Computed values

compound, space group, theory, formation energy from the elements [eV/atom], experiment
fluorite-type strontium chloride, Fm-3m, r²SCAN+rVV10, -2.92, "formation enthalpy -828.9 kJ/mol (cubic, 298 K)"
CrIrPt2, P4/mmm, DFT-r2SCAN, -0.24, -
Zr3Rh4Sn2, P-62m, DFT-r2SCAN, -0.70, -
Ca2Sb, I4/mmm, DFT-PBE, -0.89, -